First-principles data

Task: estimate the r²SCAN+rVV10 result for rhombohedral ScAgTl2Cl6 [R-3, no. 148].
Answer: in-plane (ab) hole effective mass 1.9 m_e and m_h* (∥ c) 2.0 m_e

Q: What does r²SCAN give for tetragonal AlCrV [I4mm, no. 107]?
A: The in-plane (ab) hole effective mass is 1.7 m_e and the m_h* (∥ c) is 3.3 m_e.

Q: What does r²SCAN give for alpha-PbO2-type GeO2 [Pbcn]?
A: The m*_h,a is 0.92 m_e, the m_h* (∥ c) is 7.4 m_e and the m_h* along b is 13 m_e.

Q: What does r²SCAN+U give for Li4FeSnO6 [C2]?
A: The m_h* along b is 1.5 m_e and the hole effective mass m_h* at 13° from the (001) normal is 2.0 m_e.

Q: What does r²SCAN give for orthorhombic K3MgCO7P [Pmmn, no. 59]?
A: The m*_h,a is 4.8 m_e, the m_h* (∥ c) is 6.9 m_e and the m_h* along b is 20 m_e.

Task: estimate the r²SCAN result for rhombohedral Sr7HfB6O18 [R-3, no. 148].
Answer: in-plane (ab) hole effective mass 11 m_e and m_h* (∥ c) 5.5 m_e

Q: What does r²SCAN give for monoclinic PuLaO5 [C2/c, no. 15]?
A: The m_h* (⊥ bc plane) is 1.4 m_e, the m_h* (∥ c) is 3.9 m_e and the m_h* along b is 7.0 m_e.

Q: What does r²SCAN give for orthorhombic Sc2TlF7 [Cmmm, no. 65]?
A: The m_h* (∥ c) is 3.6 m_e, the m_h* along b is 4.2 m_e and the m*_h,a is 8.9 m_e.

Task: estimate the r²SCAN+rVV10 result for CsGdS4 [P4/nbm].
Answer: in-plane (ab) hole effective mass 0.38 m_e

Q: What does r²SCAN+rVV10 give for trigonal Sn2CaRb3Cl9 [P-3m1, no. 164]?
A: The in-plane (ab) hole effective mass is 0.60 m_e and the m_h* (∥ c) is 0.55 m_e.

Task: estimate the r²SCAN result for AgCrSe2 [R3m].
Answer: in-plane (ab) hole effective mass 0.91 m_e and m_h* (∥ c) 1.2 m_e

Task: estimate the r²SCAN result for orthorhombic SnTiAg2S4 [Pmn2_1, no. 31].
Answer: m*_h,a 0.64 m_e, m_h* along b 2.1 m_e and m_h* (∥ c) 9.0 m_e